Computed values

According to PBEsol on rescaled r²SCAN geometries, cleavage on the (100) plane of BN (F-43m) (cut between atomic planes 0.90 Å apart, with B outermost on one side and N on the other) (remark: not checked against measurements) has a critical stress σ_c for rigid cleavage, estimated at the r²SCAN peak-stress opening of 178.7 GPa.
According to DFT-r2SCAN, substitutional Mg on the Si site in titanium monosilicide (Pnma) has a QTAIM atomic charge q(Mg) of 1.25 e, an atomic magnetic moment of magnesium of 0 μ_B, a relaxation volume ΔV_rel of 7.8 Å^3, a minimum Mg-Si distance of 2.48 angstrom and a minimum Mg-Ti distance of 2.62 angstrom.
According to HSE06 + transition-state theory with r²SCAN prefactors, hydrogen interstitial defect in a-In-W-O, In/W = 5/1 (independent structural model 2 with 165 atoms) (remark: a learned potential made the glass; the activation energy is too high, to judge by measurements on In-Ga-Zn oxides) has an E_a of defect diffusion in charge state +1, 100–400 °C of 1.66 eV and a base-10 logarithm of the diffusivity prefactor D_0 in cm²/s in the +1 charge state, 100–400 °C of -1.0.
According to LAK on r²SCAN geometries, an O atom (bonded to 1 In, 1 Ga and 1 Zn at 1.83 to 2.18 Å) in amorphous In-Ga-Zn oxide (In:Ga:Zn = 2:3:1) (defect-free, quenched sample 6) (remark: such values missed their lab check; a learned potential made the glass) has a ¹⁷O QCC (C_Q) of 5.48 MHz.